Formula, Space group, Case, Theory, Remark, Work function [eV], experimental value
Y₂Co₃Ge, P6₃/mmc, "(10-10) slab, t_film = 4.5 Å", hybrid DFT (HSE06), doubtful, 2.83, -
LaPtAuSi₂, -, "thin film exposing the (100) face, film thickness ~11 Å, plane indexed on the ordered lattice, Pd replacing the outermost Au atoms", HISS+SOC, -, 4.02, -
hcp Al, P63/mmc, "(10-11) surface, 6.5 Å film", DFT (r2SCAN), -, 4.19, Al (phase not stated): work function 4.28 eV (polycrystal or average over low-index faces)
Y5PtZn4, P4/mmm, "(110) surface, 10.0 Å film", r2SCAN+SOC, -, 3.46, -
TiCuSn₄, P4/mcc, "(101) slab, t_film = 8.4 Å", DFT (r2SCAN), -, 4.17, -
TiPt₂Al, -, "thin film exposing the (110) face, ~8 Å thick, outermost Al replaced by Ga", DFT-PBEsol, -, 4.56, -
Ca₆AuSb₂, -, "thin film exposing the (10-10) face, film thickness ~14 Å, plane indexed on the ordered lattice, Sr replacing the outermost Ca atoms", hybrid DFT (HSE06), doubtful: this k-mesh is coarse for a metal, 2.28, -
ScTi₂Ga₄, I4/mmm, "(101) slab, t_film = 12.5 Å", DFT (r2SCAN), -, 4.53, -
CuAl₄, R-3m, "(11-20) slab, t_film = 11.2 Å", HISS, -, 4.25, -
SrAuBi₂, -, "thin film exposing the (100) face, film thickness ~7 Å, plane indexed on the ordered lattice, Ca replacing the outermost Sr atoms", hybrid DFT (HSE06), -, 3.75, -
BaLaAl₂Ge₂, P-3m1, "(11-20) slab, t_film = 6.4 Å", r2SCAN+SOC, -, 3.56, -
yttrium disilicide, -, "thin film exposing the (10-11) face, ~8 Å thick, outermost Si replaced by Ga", DFT (r2SCAN), -, 4.14, -
TaWS₃Te, Cm, "2D form, 2L", rVV10, doubtful, 5.77, -
CaZn, R-3m, "(11-20) surface, 10.9 Å film", DFT-PBEsol, -, 3.31, -
Pd2CuIn4, R-3m, "(10-11) surface, 10.9 Å film", r2SCAN+SOC, -, 4.00, -
CaZn3Al, I4mm, "(100) surface, 6.2 Å film", DFT-PBEsol, -, 3.77, -
Ag₂ZnIn, I4/mmm, "(100) slab, t_film = 6.2 Å", r2SCAN+SOC, -, 4.25, -
TiZn₃, P6₃/mmc, "(0001) slab, t_film = 4.3 Å", MS0, -, 4.43, -
Sc₃Ir₂Ga₄, C2/m, "(001) slab, t_film = 13.9 Å", hybrid DFT (HSE06), -, 4.18, -
NbWMo₄, Cmm2, "(100) slab, t_film = 9.5 Å", MVS, -, 3.95, -
YRuO₃, Pnma, "(001) slab, t_film = 7.7 Å", DFT (r2SCAN), "doubtful: the cells may be in different spin or electronic states, so their differences needn't come from the stated change", 4.15, -
Cu₄Si, I4/m, "(110) slab, t_film = 11.9 Å", DFT-PBEsol, -, 4.27, -
HfNi2Cu, I4/mmm, "(100) surface, 7.5 Å film", DFT (r2SCAN), -, 4.20, -
Nb₅Ga₃, -, "thin film exposing the (101) face, ~11 Å thick, outermost Nb replaced by W", DFT (r2SCAN), -, 4.36, -